DFT results

Q: What does r²SCAN+rVV10 give for a (01-18)-oriented NO2 surface in R-3 (remark: perhaps lowered by a distortion)?
A: The surface energy is 0.07 J/m².